Relaxed structures from a DFT study of interstitial O at the Ga core of the Lomer edge dislocation in GaAs (F-43m)

They can include metastable forms and reference structures, such as a clean host or a free molecule. Learned potentials proposed many of the starting structures, and made any amorphous part.

The defect in the dipole's cell (As280Ga280O), relaxed in r2SCAN:
561
Lattice="19.9079 -20.1493 -2.0116 19.9108 20.1493 1.9971 0 0 16.0337" pbc="T T T"
Ga 19.94 -18.003 -0.007
As 22.033 -16.56 -0.006
As 18.067 -16.508 -0.006
Ga 24.429 -12.284 -0.009
Ga 20.438 -12.248 -0.007
Ga 16.543 -12.139 -0.006
Ga 12.63 -11.977 -0.004
As 26.511 -10.887 -0.01
As 18.53 -10.752 -0.006
As 22.452 -10.812 -0.009
As 10.615 -10.672 -0.004
As 14.636 -10.676 -0.005
Ga 8.622 -6.678 -0.003
Ga 12.608 -6.678 -0.005
Ga 16.503 -6.563 -0.006
Ga 20.373 -6.477 -0.008
Ga 24.381 -6.471 -0.01
Ga 28.47 -6.382 -0.011
Ga 32.58 -6.382 -0.012
As 10.614 -5.379 -0.004
As 6.721 -5.222 -0.003
As 14.509 -5.222 -0.005
As 18.363 -5.039 -0.007
As 22.324 -5.03 -0.008
As 26.36 -4.977 -0.01
As 34.69 -4.978 -0.012
As 30.525 -4.856 -0.011
Ga 9.06 -1.217 -0.002
Ga 12.171 -1.217 -0.003
Ga 5.416 -0.827 -0.002
Ga 15.815 -0.827 -0.007
Ga 1.487 -0.745 0
Ga 19.744 -0.745 -0.008
Ga 23.748 -0.7 -0.009
Ga 37.302 -0.7 -0.014
Ga 27.825 -0.621 -0.01
Ga 33.226 -0.621 -0.012
O 10.615 -0.323 -0.006
As 19.548 -19.404 1.998
Ga 18.288 -15.093 1.998
Ga 22.252 -15.137 1.998
As 20.324 -13.669 1.998
As 24.339 -13.732 1.998
As 16.474 -13.516 1.999
Ga 18.531 -9.359 1.998
Ga 22.455 -9.367 1.995
Ga 26.501 -9.398 1.994
Ga 10.615 -9.33 2
Ga 14.627 -9.331 2
As 8.605 -8.016 2.003
As 12.624 -8.015 2.001
As 16.579 -7.932 1.999
As 20.472 -7.9 1.997
As 24.466 -7.931 1.995
As 28.512 -7.879 1.994
Ga 10.615 -4.023 1.972
Ga 6.827 -3.867 2.006
Ga 14.403 -3.867 2.004
Ga 18.177 -3.632 2.001
Ga 22.14 -3.599 1.997
Ga 26.225 -3.522 1.995
Ga 34.826 -3.522 1.993
Ga 30.526 -3.362 1.994
As 8.779 -2.525 2.023
As 12.451 -2.525 2.023
As 5.095 -2.223 2.009
As 16.135 -2.222 2.005
As 20.064 -2.152 1.999
As 24.067 -2.119 1.996
As 36.983 -2.12 1.991
As 28.226 -2.024 1.995
As 32.825 -2.024 1.993
Ga 8.159 1.897 1.996
Ga 13.072 1.896 1.993
Ga 4.039 2.101 2.005
Ga 17.192 2.101 1.998
Ga 21.2 2.146 1.997
Ga 25.132 2.206 1.996
Ga 35.919 2.207 1.99
Ga 28.792 2.681 1.994
Ga 32.26 2.681 1.993
As 10.615 3.084 1.99
As 6.229 3.476 2.01
As 15.002 3.475 2.006
As 19.107 3.589 2
As 23.073 3.64 1.998
As 26.771 3.934 1.995
As 34.28 3.935 1.993
As 30.526 4.276 1.993
Ga 8.599 7.712 2
Ga 12.634 7.711 1.999
Ga 16.712 7.865 1.998
Ga 20.703 7.9 1.997
Ga 24.597 8.009 1.996
Ga 28.511 8.171 1.994
As 10.616 9.237 2
As 14.63 9.262 1.999
As 18.689 9.336 1.998
As 22.611 9.396 1.996
As 26.504 9.472 1.995
Ga 24.638 13.586 1.995
Ga 16.761 13.677 1.999
Ga 20.768 13.671 1.997
As 18.817 15.119 1.998
As 22.778 15.109 1.996
Ga 19.947 -18.002 4.002
As 22.041 -16.564 4
As 18.071 -16.51 4.001
Ga 24.428 -12.281 4.002
Ga 20.438 -12.247 4.002
Ga 16.544 -12.139 4.003
Ga 12.63 -11.977 4.004
As 26.511 -10.887 3.999
As 18.53 -10.752 4.003
As 22.451 -10.81 4.001
As 10.615 -10.672 4.005
As 14.636 -10.677 4.004
Ga 8.635 -6.667 4.002
Ga 12.595 -6.666 4.001
Ga 16.503 -6.565 4.004
Ga 20.373 -6.478 4.002
Ga 24.381 -6.471 4
Ga 28.47 -6.382 3.998
Ga 32.58 -6.382 3.997
As 10.614 -5.346 3.993
As 6.72 -5.226 4.009
As 14.51 -5.226 4.007
As 18.362 -5.041 4.005
As 22.323 -5.03 4.001
As 26.36 -4.977 3.999
As 34.69 -4.978 3.997
As 30.525 -4.857 3.997
Ga 9.399 -1.229 4.013
Ga 11.831 -1.229 4.013
Ga 5.542 -0.824 4.007
Ga 15.687 -0.823 4.003
Ga 1.532 -0.744 4.008
Ga 19.698 -0.744 4.001
Ga 23.731 -0.7 4
Ga 37.319 -0.7 3.995
Ga 27.82 -0.621 3.999
Ga 33.232 -0.621 3.996
As 7.74 0.525 4.006
As 13.489 0.526 4.003
As 3.669 0.695 4.008
As 17.561 0.695 4.001
As 21.591 0.745 4.001
As 25.624 0.818 4.001
As 35.427 0.819 3.995
As 29.282 1.343 3.998
As 31.77 1.344 3.997
Ga 10.616 4.619 3.989
Ga 6.394 4.917 4.008
Ga 14.838 4.917 4.004
Ga 18.888 5.011 4.003
Ga 22.853 5.055 4.002
Ga 26.68 5.307 3.999
Ga 34.372 5.307 3.997
Ga 30.526 5.577 3.998
As 8.581 6.208 4.004
As 12.651 6.208 4.003
As 16.8 6.417 4.006
As 20.817 6.479 4.003
As 24.667 6.633 4
As 28.517 6.837 3.999
As 32.535 6.838 3.997
Ga 10.617 10.742 4.004
Ga 14.641 10.751 4.004
Ga 18.686 10.781 4.003
Ga 22.61 10.79 4
Ga 26.514 10.817 4
As 16.675 12.217 4.004
As 20.668 12.248 4.002
As 24.562 12.217 4
As 12.629 12.27 4.004
Ga 19.001 16.549 4.004
Ga 22.964 16.517 4.005
As 21.077 17.997 4.003
As 19.552 -19.404 6.006
Ga 18.289 -15.094 6.006
Ga 22.256 -15.141 6.005
As 20.327 -13.672 6.005
As 24.345 -13.738 6.003
As 16.475 -13.516 6.007
Ga 18.53 -9.359 6.006
Ga 22.454 -9.365 6.004
Ga 26.501 -9.398 6.003
Ga 10.615 -9.328 6.008
Ga 14.623 -9.328 6.006
As 8.608 -8.01 6.007
As 12.621 -8.01 6.005
As 16.578 -7.932 6.008
As 20.471 -7.899 6.006
As 24.466 -7.931 6.004
As 28.512 -7.879 6.002
Ga 10.615 -4.027 6.008
Ga 6.843 -3.861 6.01
Ga 14.388 -3.861 6.009
Ga 18.163 -3.625 6.006
Ga 22.132 -3.597 6.004
Ga 26.222 -3.521 6.003
Ga 34.829 -3.522 6.001
Ga 30.526 -3.363 6.002
As 8.79 -2.511 6.011
As 12.44 -2.512 6.011
As 5.117 -2.214 6.012
As 16.113 -2.213 6.008
As 20.051 -2.148 6.006
As 24.06 -2.118 6.004
As 36.99 -2.118 6
As 28.223 -2.024 6.003
As 32.828 -2.024 6.001
Ga 8.181 1.911 6.009
Ga 13.05 1.911 6.006
Ga 4.051 2.099 6.012
Ga 17.18 2.1 6.005
Ga 21.192 2.147 6.005
Ga 25.129 2.206 6.005
Ga 35.923 2.207 5.999
Ga 28.791 2.681 6.002
Ga 32.26 2.681 6.001
As 10.615 3.105 6.006
As 6.237 3.469 6.009
As 14.994 3.468 6.006
As 19.099 3.585 6.006
As 23.069 3.638 6.005
As 26.77 3.933 6.003
As 34.281 3.934 6.001
As 30.526 4.276 6.002
Ga 8.601 7.713 6.008
Ga 12.632 7.712 6.007
Ga 16.712 7.867 6.009
Ga 20.704 7.901 6.007
Ga 24.597 8.009 6.005
Ga 28.511 8.171 6.003
As 10.616 9.239 6.009
As 14.629 9.262 6.008
As 18.69 9.338 6.008
As 22.611 9.397 6.005
As 26.504 9.471 6.004
Ga 24.638 13.583 6.005
Ga 16.761 13.677 6.008
Ga 20.768 13.67 6.007
As 18.818 15.119 6.008
As 22.778 15.107 6.008
Ga 19.947 -18.002 8.01
As 22.041 -16.564 8.009
As 18.071 -16.51 8.009
Ga 24.429 -12.282 8.006
Ga 20.438 -12.248 8.008
Ga 16.541 -12.137 8.01
Ga 12.629 -11.976 8.012
As 26.512 -10.888 8.007
As 18.53 -10.753 8.01
As 22.451 -10.812 8.006
As 10.615 -10.67 8.013
As 14.634 -10.673 8.011
Ga 8.633 -6.673 8.014
Ga 12.597 -6.672 8.012
Ga 16.498 -6.562 8.011
Ga 20.368 -6.475 8.009
Ga 24.379 -6.471 8.007
Ga 28.469 -6.382 8.007
Ga 32.581 -6.382 8.006
As 10.614 -5.359 8.014
As 6.727 -5.223 8.014
As 14.503 -5.223 8.012
As 18.356 -5.037 8.01
As 22.32 -5.028 8.009
As 26.358 -4.977 8.007
As 34.692 -4.977 8.005
As 30.525 -4.857 8.006
Ga 9.398 -1.236 8.014
Ga 11.833 -1.236 8.014
Ga 5.551 -0.82 8.015
Ga 15.679 -0.819 8.011
Ga 1.538 -0.742 8.016
Ga 19.693 -0.742 8.01
Ga 23.728 -0.699 8.008
Ga 37.322 -0.699 8.003
Ga 27.818 -0.621 8.007
Ga 33.233 -0.62 8.005
As 7.748 0.53 8.015
As 13.482 0.531 8.012
As 3.674 0.696 8.016
As 17.556 0.696 8.01
As 21.587 0.745 8.009
As 25.622 0.817 8.009
As 35.429 0.819 8.003
As 29.282 1.343 8.007
As 31.77 1.343 8.005
Ga 10.616 4.628 8.014
Ga 6.4 4.908 8.015
Ga 14.832 4.907 8.012
Ga 18.885 5.008 8.01
Ga 22.852 5.055 8.009
Ga 26.68 5.306 8.007
Ga 34.372 5.307 8.005
Ga 30.526 5.577 8.006
As 8.58 6.209 8.014
As 12.651 6.209 8.013
As 16.795 6.411 8.011
As 20.814 6.477 8.01
As 24.666 6.632 8.008
As 28.517 6.837 8.007
As 32.535 6.838 8.005
Ga 10.617 10.742 8.014
Ga 14.64 10.751 8.013
Ga 18.688 10.783 8.012
Ga 22.611 10.79 8.009
Ga 26.517 10.82 8.006
As 16.676 12.217 8.012
As 20.67 12.249 8.011
As 24.563 12.216 8.009
As 12.629 12.27 8.013
Ga 22.978 16.524 8.01
Ga 19.009 16.552 8.011
As 21.09 18.001 8.01
As 19.548 -19.404 10.013
Ga 18.287 -15.093 10.013
Ga 22.252 -15.138 10.011
As 20.324 -13.669 10.012
As 24.34 -13.733 10.009
As 16.473 -13.515 10.014
Ga 18.53 -9.36 10.014
Ga 22.455 -9.368 10.011
Ga 26.501 -9.398 10.011
Ga 10.615 -9.328 10.018
Ga 14.623 -9.328 10.017
As 8.608 -8.011 10.021
As 12.621 -8.01 10.019
As 16.578 -7.933 10.014
As 20.472 -7.901 10.012
As 24.466 -7.932 10.011
As 28.512 -7.88 10.01
Ga 10.615 -4.026 10.019
Ga 6.843 -3.861 10.017
Ga 14.388 -3.861 10.016
Ga 18.163 -3.624 10.013
Ga 22.133 -3.597 10.012
Ga 26.222 -3.521 10.011
Ga 34.829 -3.522 10.009
Ga 30.526 -3.363 10.01
As 8.79 -2.51 10.017
As 12.44 -2.511 10.017
As 5.117 -2.214 10.019
As 16.113 -2.213 10.014
As 20.051 -2.148 10.013
As 24.06 -2.118 10.012
As 36.99 -2.118 10.007
As 28.223 -2.024 10.011
As 32.828 -2.024 10.009
Ga 8.181 1.912 10.02
Ga 13.05 1.912 10.017
Ga 4.051 2.099 10.021
Ga 17.18 2.1 10.014
Ga 21.192 2.147 10.013
Ga 25.129 2.206 10.013
Ga 35.922 2.207 10.007
Ga 28.791 2.681 10.011
Ga 32.26 2.681 10.01
As 10.615 3.104 10.021
As 6.237 3.469 10.021
As 14.994 3.468 10.017
As 19.099 3.585 10.014
As 23.069 3.638 10.013
As 26.77 3.933 10.011
As 34.281 3.934 10.009
As 30.526 4.276 10.01
Ga 8.601 7.712 10.02
Ga 12.632 7.712 10.019
Ga 16.712 7.866 10.014
Ga 20.704 7.901 10.013
Ga 24.599 8.011 10.011
Ga 28.512 8.173 10.011
As 10.616 9.238 10.017
As 14.629 9.261 10.016
As 18.689 9.337 10.014
As 22.611 9.396 10.012
As 26.506 9.475 10.011
Ga 24.643 13.587 10.012
Ga 16.763 13.678 10.016
Ga 20.773 13.673 10.014
As 18.822 15.121 10.015
As 22.785 15.112 10.013
Ga 19.94 -18.003 12.018
As 22.032 -16.561 12.015
As 18.067 -16.508 12.017
Ga 24.429 -12.284 12.016
Ga 20.438 -12.248 12.017
Ga 16.543 -12.139 12.019
Ga 12.63 -11.977 12.021
As 26.511 -10.888 12.015
As 18.53 -10.752 12.018
As 22.452 -10.812 12.016
As 10.615 -10.672 12.022
As 14.636 -10.677 12.019
Ga 8.636 -6.666 12.026
Ga 12.595 -6.665 12.024
Ga 16.504 -6.566 12.017
Ga 20.373 -6.479 12.015
Ga 24.381 -6.472 12.015
Ga 28.47 -6.382 12.014
Ga 32.58 -6.383 12.013
As 10.614 -5.345 12.034
As 6.72 -5.227 12.019
As 14.511 -5.226 12.017
As 18.363 -5.041 12.014
As 22.323 -5.03 12.015
As 26.36 -4.978 12.015
As 34.69 -4.978 12.013
As 30.525 -4.857 12.014
Ga 9.399 -1.228 12.015
Ga 11.831 -1.228 12.015
Ga 5.543 -0.823 12.023
Ga 15.687 -0.823 12.019
Ga 1.532 -0.744 12.025
Ga 19.698 -0.744 12.018
Ga 23.731 -0.7 12.017
Ga 37.319 -0.699 12.012
Ga 27.82 -0.621 12.015
Ga 33.232 -0.621 12.013
As 7.741 0.526 12.023
As 13.489 0.526 12.02
As 3.668 0.695 12.025
As 17.562 0.695 12.018
As 21.591 0.745 12.017
As 25.624 0.818 12.017
As 35.427 0.819 12.011
As 29.282 1.343 12.015
As 31.77 1.344 12.014
Ga 10.616 4.618 12.038
Ga 6.395 4.917 12.022
Ga 14.837 4.916 12.019
Ga 18.889 5.011 12.017
Ga 22.854 5.056 12.016
Ga 26.68 5.307 12.015
Ga 34.371 5.308 12.012
Ga 30.526 5.577 12.014
As 8.581 6.207 12.024
As 12.65 6.207 12.022
As 16.8 6.416 12.017
As 20.817 6.479 12.017
As 24.667 6.633 12.015
As 28.517 6.837 12.015
As 32.534 6.838 12.013
Ga 10.617 10.741 12.022
Ga 14.641 10.751 12.02
Ga 18.687 10.78 12.018
Ga 22.611 10.789 12.016
Ga 26.517 10.82 12.017
As 16.676 12.217 12.02
As 20.669 12.248 12.017
As 24.563 12.216 12.015
As 12.629 12.27 12.021
Ga 22.979 16.524 12.017
Ga 19.009 16.552 12.019
As 21.09 18.001 12.017
As 19.516 -19.4 14.022
Ga 18.288 -15.094 14.022
Ga 22.253 -15.14 14.021
As 20.325 -13.671 14.022
As 24.342 -13.737 14.02
As 16.474 -13.516 14.024
Ga 18.531 -9.359 14.023
Ga 22.455 -9.367 14.02
Ga 26.501 -9.398 14.019
Ga 10.615 -9.33 14.026
Ga 14.627 -9.331 14.023
As 8.605 -8.016 14.025
As 12.624 -8.015 14.023
As 16.579 -7.932 14.023
As 20.472 -7.9 14.021
As 24.466 -7.931 14.02
As 28.512 -7.879 14.019
Ga 6.828 -3.867 14.02
Ga 14.404 -3.867 14.018
Ga 18.178 -3.632 14.017
Ga 22.141 -3.6 14.019
Ga 26.226 -3.522 14.019
Ga 34.826 -3.523 14.017
Ga 30.526 -3.363 14.018
As 8.779 -2.523 14.004
As 12.452 -2.524 14.004
As 5.095 -2.223 14.021
As 16.136 -2.222 14.016
As 20.064 -2.152 14.02
As 24.067 -2.12 14.02
As 36.983 -2.12 14.015
As 28.226 -2.024 14.019
As 32.825 -2.024 14.017
Ga 8.161 1.896 14.033
Ga 13.071 1.896 14.03
Ga 4.039 2.101 14.027
Ga 17.192 2.101 14.021
Ga 21.2 2.146 14.021
Ga 25.132 2.206 14.021
Ga 35.919 2.207 14.015
Ga 28.792 2.681 14.019
Ga 32.26 2.681 14.018
As 10.615 3.082 14.036
As 6.23 3.474 14.02
As 15.001 3.474 14.016
As 19.107 3.589 14.02
As 23.073 3.64 14.02
As 26.771 3.934 14.019
As 34.28 3.935 14.017
As 30.526 4.277 14.018
Ga 8.599 7.711 14.027
Ga 12.634 7.711 14.026
Ga 16.712 7.864 14.024
Ga 20.704 7.9 14.022
Ga 24.597 8.009 14.02
Ga 28.511 8.171 14.02
As 10.616 9.237 14.026
As 14.63 9.261 14.025
As 18.689 9.336 14.023
As 22.611 9.396 14.021
As 26.504 9.471 14.019
Ga 24.638 13.583 14.018
Ga 16.761 13.677 14.024
Ga 20.768 13.67 14.021
As 18.818 15.119 14.022
As 22.778 15.107 14.018
Ga 10.615 -4.021 14.055
As 7.509 0.589 16.031
As 13.721 0.589 16.028
As 3.584 0.711 16.033
As 17.647 0.711 16.026
As 21.623 0.75 16.026
As 25.636 0.819 16.025
As 35.415 0.82 16.02
As 29.283 1.345 16.023
As 31.768 1.345 16.022
Ga 10.616 4.618 16.029
Ga 6.397 4.908 16.031
Ga 14.835 4.907 16.028
Ga 18.888 5.009 16.027
Ga 22.853 5.054 16.026
Ga 26.68 5.306 16.024
Ga 34.372 5.307 16.021
Ga 30.526 5.577 16.023
As 8.58 6.206 16.03
As 12.651 6.205 16.029
As 16.798 6.411 16.028
As 20.816 6.478 16.027
As 24.667 6.632 16.024
As 28.517 6.837 16.024
As 32.535 6.838 16.022
Ga 10.617 10.742 16.03
Ga 14.641 10.751 16.029
Ga 18.687 10.781 16.028
Ga 22.61 10.79 16.025
Ga 26.514 10.817 16.023
As 16.676 12.217 16.028
As 20.668 12.248 16.026
As 24.562 12.217 16.024
As 12.629 12.27 16.029
Ga 19.001 16.549 16.026
Ga 22.964 16.517 16.021
As 21.077 17.997 16.024
